Within r2SCAN+U+rVV10, C6H10BaNiO11 in Cc, no. 9 is found to have an onset of opposite-spin states below the top of the valence band of 0.48 eV and an absolute difference between majority- and minority-spin CBM energies of 0.04 eV.

Within DFT-r2SCAN, RhPdPt6 in P4/mmm, no. 123 is found to have a magnetic polarization J of 0.38 T and a spin polarization P at the Fermi energy of -7 %.

TlGeAsO6 in P312, no. 149 was studied in DFT-r2SCAN, where its calculated electronic band gap equals 1.3 eV.

Within DFT-r2SCAN, K3Mg2PaO6 in C2/m, no. 12 is found to have an atomic volume of 14 A^3/atom.

Within DFT-r2SCAN, beta-strontium imide is found to have a modulus of elasticity in shear of 34.0 GPa, an elastic modulus (E) of 84.6 GPa, a Poisson ratio (ν) of 0.25, a D_calc of 4.10 g cm⁻³, an incompressibility K of 52.3 GPa and an A^U of 0.76.

Within r2SCAN+rVV10, Cs3Eu4Cl12 in Im-3 is found to have a centroid of the occupied Cl 3p PDOS (E_F = 0) of -4.11 eV.

MgZrAu6 in C2/m, no. 12 was studied in DFT-r2SCAN, where its atomic volume equals 18 A^3/atom.

LaCoGa in Pnma was studied in DFT-r2SCAN, where its ⟨q_Bader⟩(La) equals 1.19 e, its ⟨q_Bader⟩(Co) equals -0.60 e and its ⟨q_Bader⟩(Ga) equals -0.59 e.